57.5Al2O3·31.5SiO2·11TiO2 glass / HSE06 (remark: a learned potential made the glass) / theoretical band gap including tail states 4.546 eV
85.7SiO2·10.9Y2O3·3.4Al2O3 glass / r2SCAN (remark: a learned potential made the glass) / theoretical band gap including tail states 4.744 eV
amorphous Al65Si30Ta5 oxide / HSE06 (remark: a learned potential made the glass) / theoretical band gap including tail states 5.443 eV
85.7SiO2·14.3Al2O3 glass / HSE06 (remark: a learned potential made the glass) / theoretical band gap including tail states 5.951 eV
79.5SiO2·20.5La2O3 glass / HSE06 (remark: a learned potential made the glass) / theoretical band gap including tail states 5.879 eV
amorphous SnO2 / HSE06 (remark: a learned potential made the glass) / theoretical band gap including tail states 2.31 eV
25.8Al2O3·46.5MgO·27.7SiO2 glass / HSE06 (remark: a learned potential made the glass) / theoretical band gap including tail states 5.171 eV
75.9SiO2·14.9Y2O3·9.2TiO2 glass / HSE06 (remark: a learned potential made the glass) / theoretical band gap including tail states 5.020 eV